Simulation summary

| Crystal | Case | Method | Remark | Nuclear quadrupole coupling constant C_Q of ¹⁷O [MHz] |
|---|---|---|---|---|
| amorphous oxide with a metal composition of In:Ga:Zn = 2:3:1 | O atom (bonded to 2 In, 1 Ga and 1 Zn; 3.91 Å from the defect) at an O vacancy (charge +2; the missing O was bonded to 1 In and 2 Ga; nearest metals Ga at 1.9 Å, In at 2.0 Å, Ga at 2.2 Å, In at 2.9 Å and Ga at 3.6 Å) | HSE06 on r2SCAN geometries | such values missed their lab check; a learned potential made the glass; includes a lasting rearrangement of the glass | 3.22 |
| In-Zn-O in the amorphous phase (In:Zn at. ratio 2:1) | O atom (bonded to 3 In and 1 Zn; 2.87 Å from the defect) (the higher in coupling of 2 such) at interstitial H (charge -1; as H on metal; nearest metals In at 1.8 Å, In at 2.0 Å, Zn at 2.9 Å, Zn at 3.1 Å and In at 3.4 Å) | HSE06 on r2SCAN geometries | such values missed their lab check; a learned potential made the glass; usually not the lowest form at this charge | 2.60 |
| In-Ga-O in the amorphous phase (In:Ga at. ratio 2:1) | O atom (bonded to 4 In at 2.16 to 2.30 Å), defect-free, quenched sample 3 | r2SCAN with semicore states | such values missed their lab check; a learned potential made the glass | -1.95 |
| amorphous Ga-Zn oxide (Ga:Zn = 5:1) | O atom (bonded to 2 Ga and 1 Zn; 3.21 Å from the defect) at an O vacancy (charge +2; the missing O was bonded to 3 Ga; nearest metals Ga at 1.7 Å, Ga at 2.4 Å, Ga at 2.7 Å, Ga at 2.9 Å and Ga at 3.2 Å) | HSE06 on r2SCAN geometries | such values missed their lab check; a learned potential made the glass | 6.13 |